DFT results

- Ni adatom layer on Ni/Si-terminated NiSi(111), 1.16 nm² of surface per periodic cell: rev-vdW-DF2 (remark: not checked against measurements; lies above a mixture of thinner and denser layers in rev-vdW-DF2; may be far too high, as forms that rebuild the surface were set aside) E_form per adsorbate (mean, 10.4 nm⁻², μ_Ni = bulk Ni) -0.12 eV
- hafnium dioxide (HfO2) (P4_2/nmc), boron incorporated on the oxygen sublattice, atoms exchanged with reservoirs of the pure elements: HSE06 (remark: not checked against measurements) formation energy (charge -3, Fermi level at VBM) 21.89 eV
- IrAl(111) (Pm-3m), outer planes as cut: Ir/Al/Ir/Al at depths of 0.0/0.9/1.7/2.6 Å: rev-vdW-DF2 (remark: not checked against measurements) electron work function 5.08 eV
- copper (Cu) (Fm-3m), interstitial nitrogen diffusion, exposed to NH3 and H2 at 1 bar each, extrapolated from infinite dilution, ignoring compound formation: r2SCAN+rVV10 + harmonic transition-state theory on rescaled r2SCAN geometries and vibrations (remark: the same calculation in r2SCAN missed its lab check on diffusivities) base-10 logarithm of the permeability in atoms per meter per second at 100 °C -25.5, base-10 logarithm of the permeability in atoms per meter per second at 400 °C -3.1, base-10 logarithm of the permeability in atoms per meter per second at 800 °C 7.5
- CH2NH* → CH2* + NH* on Ru(10-11): harmonic transition-state theory on rev-vdW-DF2 (remark: this method missed its lab check on barriers) base-10 logarithm of the forward reaction rate constant in s⁻¹ at 200 °C 0.9, base-10 logarithm of the forward reaction rate constant in s⁻¹ at 300 °C 3.2, base-10 logarithm of the forward reaction rate constant in s⁻¹ at 400 °C 4.8, log10 of the reverse rate coefficient in s⁻¹ per surface site at 300 °C, for unit coverages of the reacting species -4.5, log10 of the probability of reaction per surface impingement from the gas at 300 °C 0.0
- TiN(111) terminated by a full O overlayer where the next N plane would sit, with one H per three O, acetylacetone (enol) adsorbed, cell footprint 0.93 nm²: rev-vdW-DF2//r2SCAN+rVV10 (remark: not checked against measurements) E_ads of the molecule (negative = bound) -0.96 eV
- Fe adatom on free-standing monolayer 2H-MoS2: r2SCAN+rVV10 (remark: such values missed their lab check) (2+/+) level relative to the valence band maximum -0.79 eV, (2+/+) level's depth below the conduction band minimum 2.55 eV, position of the +2/+1 defect transition level relative to E_vac -6.95 eV, (+/0) level relative to the valence band maximum 0.94 eV, donor ionization energy (+/0) 0.83 eV, position of the +1/0 defect transition level relative to E_vac -5.22 eV
- decomposition of surface-bound CH3CH(CH2)NC(CH3)O to surface-bound CH3CH(CH)NC(CH3)O and hydrogen adatom on Co(0001): optB88-vdW//rev-vdW-DF2 (remark: the same calculation in rev-vdW-DF2 missed its lab check) reaction barrier measured from the adsorbed reactant 0.53 eV
- aqueous cleavage of the Si-O bond of Si(OH)2(O⁻)-OSiH3 (a cluster model of SiO2 in an alkali) by acid hydrolysis with H3O⁺, 3 additional explicit water molecules, 1 M etchant, associative mechanism: r2SCAN-D4/SMD//B3LYP-D4 (remark: this method missed its lab check; the change with temperature is unreliable) log10 of the Eyring rate constant per bond (s⁻¹) at 80 °C and 1 M etchant 2.7, log10 of the Eyring rate constant per bond (s⁻¹) at 160 °C and 1 M etchant 4.2
- peroxide defect formed by hole self-trapping (charge state +2) in amorphous In-Ga-Zn-O (In:Ga:Zn = 1:3:6), on atoms within a few Å of an O site at the top of the valence band, originally bonded to Zn at 1.96 Å, Zn at 1.96 Å, Zn at 2.02 Å, Zn at 2.04 Å, Fermi level at the conduction band minimum, against the perfect film: DD-PBE0 (remark: a learned potential made the glass; not checked against measurements, and a related check on crystals missed; one site in one model) formation energy at charge +2 4.34 eV
- F adatom on I-precovered, Al-terminated RuAl(100) (4.7 I/nm²), 1.07 nm² of surface per periodic cell: rev-vdW-DF2 shortest F–Al bond length between adsorbate and surface 1.70 Å
- a-In–Ga–Zn–O with cation ratio In:Ga:Zn = 5:1:6, O atom (bonded to 1 In and 3 Zn; 3.49 Å from the defect) (the lower in coupling of 2 such) at an O vacancy holding one H (charge -1; as H on metal; the missing O was bonded to 2 In and 2 Zn; nearest metals Zn at 1.8 Å, In at 2.0 Å, Zn at 2.3 Å, In at 2.7 Å and In at 3.7 Å): LAK on r2SCAN geometries (remark: such values missed their lab check; a learned potential made the glass; it may ionize in a larger cell; metals trap two of the electrons, and in HSE06 such forms are almost never as stable as charge +1) ¹⁷O C_Q 1.40 MHz
- low-density amorphous structure of InGaZnO4 at 4.75 grams per cubic centimetre, Zn atom (bonded to 4 O; 3.43 Å from the defect) at interstitial H (charge -1; as H on metal; nearest metals In at 1.8 Å, Ga at 2.7 Å, Zn at 2.8 Å, Ga at 3.1 Å and In at 3.3 Å): r2SCAN (remark: not checked against measurements; a learned potential made the glass; usually not the lowest form at this charge; without the cell's charged background, about 0.2 eV higher per unit of positive charge; with the core hole its sign may differ) ΔEB(Zn 1s, initial state) with respect to the pristine-film Zn average -0.62 eV, initial-state Zn 1s core-level shift (CLS) from the same atom's binding energy in the pristine structure -0.01 eV
- wurtzite AlN (P63mc), interstitial H next to interstitial N, in its lowest form at each charge: HSE06 (remark: not checked against measurements) minimum principal component of the elastic dipole tensor for q = 0 (positive = expansive) 10.6 eV, intermediate eigenvalue of the elastic dipole tensor in charge state 0 (positive for lattice expansion) 16.4 eV, maximum eigenvalue of the elastic dipole tensor Pij for q = 0 (positive = expansive) 19.6 eV
- gaseous Rh(MeCp)(C2H4), name: (ethylene)(methylcyclopentadienyl)rhodium: ωB97M-V//ωB97X-D3(BJ) multiplicity of the most stable spin state 1
- gallium zinc oxide (amorphous, 5 Ga per 1 Zn), O atom (bonded to 3 Ga; 2.81 Å from the defect) at interstitial H (charge -1; as H on metal; nearest metals Ga at 1.6 Å, Ga at 2.1 Å, Ga at 3.0 Å, Ga at 3.1 Å and Zn at 3.3 Å): HSE06 on r2SCAN geometries (remark: such values missed their lab check; a learned potential made the glass; usually not the lowest form at this charge; includes a lasting rearrangement of the glass) ¹⁷O C_Q 5.32 MHz